With r²SCAN+rVV10, we obtain for a shorted capacitor of wurtzite Al0.67Sc0.33N (0001) between Al(111) electrodes (8 cation planes thick, ordered alloy with zigzag chains of the rarer cation, fcc Al strained to fit the film, abrupt single-domain model, with 1 N added for each outermost cation at its top interface, polarized away from the top interface, at the interface that the polarization points toward) (remark: not checked against measurements; an electrode reconstructed) an areal density of Al(film)–Al(electrode) contacts of 3.6 per nm², a minimum Al–Al contact distance across the film/electrode interface of 2.77 Å, a mean interfacial contact distance d(Al–Al) between film and electrode of 2.77 Å, a 2D density of Sc(film)···Al(electrode) close contacts of 10.9 per nm², a shortest contact distance between film Sc and electrode Al atoms of 3.14 Å and an avg. contact length, film Sc to electrode Al of 3.15 Å.